compound  space group  functional  volume [Å³ per atom]
lithium copper manganese sulfide LiCuMn4S8  No. 216  PBE  16.8